DFT results

O₃Pb₂(1 0 0) surface (space group No. 14); DFT (r2SCAN); ionization energy 5.66 eV